DFT results

| Crystal | Case | Method | Remark | E_B(Hf 4f7/2) (adsorbate-free surface E_vac = 0, calibrated to one experimental line) [eV] |
|---|---|---|---|---|
| clean monoclinic HfO2(-111) surface | surface Hf atom (bonded to 6 O, and to Se of the adsorbate; 1.3 Å below the adsorbate-free surface's top heavy atom; one of 2 alike) beside reacted H2Se (split into HSe (on Hf) and H (on O)), coverage 0.76 per nm² | HSE06 ΔSCF on r²SCAN+rVV10 geometries | its lab check passed, but had no case like this; its calibration, in a metal, may not carry over; other products may be lower; less sure for a transition metal in a compound | 21.54 |